[r2SCAN+rVV10] MgMn6Sn3Ge3 in P-6m2 (remark: doubtful: it includes the strain energy of another functional's geometry): mixing enthalpy with respect to P6/mmm MgMn6Sn6 and P6/mmm MgMn6Ge6 = 60.16 meV/atom
[r2SCAN+rVV10] MgMn6SnGe5 in P-6m2, hexagonal (remark: doubtful: it includes the strain energy of another functional's geometry): mixing enthalpy with respect to P6/mmm MgMn6Sn6 and P6/mmm MgMn6Ge6 = 26.02 meV/atom